{"formula": "a-InGaZnO (In:Ga:Zn = 1:2:1)", "case": "O atom (bonded to 1 In, 1 Ga and 1 Zn; 2.70 Å from the defect) at an O vacancy (charge +2; the missing O was bonded to 1 In, 2 Ga and 1 Zn; nearest metals In at 2.2 Å, Ga at 2.3 Å, Ga at 2.3 Å, Zn at 2.4 Å and Ga at 3.2 Å)", "xc": "LAK on r2SCAN geometries", "remark": "such values missed their lab check; a learned potential made the glass; includes a lasting rearrangement of the glass", "¹⁷O quadrupole coupling C_Q (eQV_zz/h) [MHz]": 5.50}
{"formula": "Cr at the Cu/TaN coincidence phase boundary, (111) plane of Cu against the N-terminated (0001) plane of WC-type TaN", "case": "one solute atom per 0.66 nm², matched at 4:3 surface cells, rotated by 30°, TaN strained by -0.6% and -0.6%", "xc": "r²SCAN", "remark": "not checked against measurements; an idealized interface, with no sites tried inside the TaN; the two sides sheared, so it depends on the coverage; the fracture surfaces are metastable", "fracture-surface segregation energy of a solute in Cu, from a bulk substitutional site to the Cu fracture surface, negative if bound [eV]": 0.00}
{"formula": "reaction IrF6(g) + Zn(C2H5)2(g) → Ir(s) + Zn(g) + 2 C2H2(g) + 6 HF(g)", "xc": "rev-vdW-DF2", "remark": "this method missed its lab check, putting depositions too far uphill", "E_elec(products) − E_elec(reactants) [eV]": 0.37, "reaction free energy at 200 °C with each gas at 1 bar [eV]": -4.59, "reaction free energy at 300 °C with each gas at 1 bar [eV]": -5.55, "reaction free energy at 400 °C with each gas at 1 bar [eV]": -6.51}
{"formula": "low quartz (silicon(IV) oxide)", "case": "Ge on the Si site complexed with an interstitial Na atom, net spin 0 μB at charge +1 and 1 μB at charge 0, in a metastable form at charge +1", "xc": "DD-r2SCAN", "remark": "one charge is never the lowest (negative U); one vibration describes it poorly; from an extrapolated curve; such values missed their lab check", "S (q = 0, from the q = +1 geometry)": 96}
{"formula": "diamond cubic Si", "sg": "Fd-3m", "case": "Au on Si's site next to Ga on Si's site, charge +1, spin 1/2, about Cs symmetry, nucleus: Si with 4 Si at 2.35 to 2.36 Å, 3.75 Å from the atom with the most spin, mean of 2 alike", "xc": "PBEsol on HSE06 geometries", "atomic spin population (Voronoi partitioning) [electrons]": 0.028}
{"formula": "pristine Cu(111)", "case": "C atom (bonded to N and 3 C; one of 2 alike) of intact adsorbed SiH2(NHtBu)2, coverage 0.67 per nm²", "xc": "RPBE ΔSCF on r2SCAN+rVV10 geometries", "remark": "not checked against measurements; a charge-transfer final state, so the main line may lie higher", "core-level C 1s binding-energy shift (relative to C bonded to N and 3 C in gaseous SiH2(NHtBu)2, after adding the adsorbate-free surface's work function) [eV]": -0.35}
{"formula": "2×1-reconstructed (100) face of germanium with each row consisting of identically oriented SH–Ge–Ge–H dimers", "case": "band of the bend of GeH bonded to three Ge (2 modes per cell) at the reacting site after the step S-H* + MoO2Cl2 → S-MoO2Cl* + HCl, 1.3 nm² cell", "xc": "r2SCAN+rVV10", "remark": "the product may have lower forms", "lower end of the band's harmonic frequency range [1/cm]": 546, "maximum harmonic wavenumber among the band's modes [1/cm]": 570}
{"formula": "interstitially incorporated Al in amorphous GeSe", "case": "Fermi level at mid-gap", "xc": "PBEsol on r2SCAN geometries", "remark": "not checked against measurements; a learned potential made the glass", "energetically favoured charge state [e]": 1}